Calculated properties

When Co2Mg3ScY (C2/m, No. 12) is calculated with r2SCAN, the average distance from Y to its 6 nearest neighbors is 2.802 Å and the average distance from Sc to its 6 nearest neighbors is 2.741 Å.

We ran PET-OMat-S (machine-learned potential) on IrMoTi3 (Cmcm, No. 63) and found that its lowest optical-branch frequency at the BZ center (negative for an imaginary mode) is 101.0 cm-1.